First-principles data

When CH₃CH₂I* → C₂H₅* + I* on Ru(0001) already carrying 5.9 × 10¹⁴ CH₃/cm² (supercell area of 1.02 nm²) is calculated with rev-vdW-DF2, the C-I distance in the transition state (breaking bond) is 2.91 Å, the magnitude of the transition state's imaginary frequency (rigid slab) is 88 cm-1, the net Bader charge on the adsorbate in the transition state is -0.09 e and the zero-point correction to the forward barrier is -0.10 eV.